GaCu₄Y₅ (P4/mmm, #123) / optB88-vdW (remark: doubtful: it includes the strain energy of another functional's geometry) / E_f: -0.3 eV per atom